Computed values

Formula	Space group	System	Functional	Calculated band gap [eV]
(11-20)-oriented Al3In2P3Sb2 surface	#160	8.3 Å thin film	HISS	1.7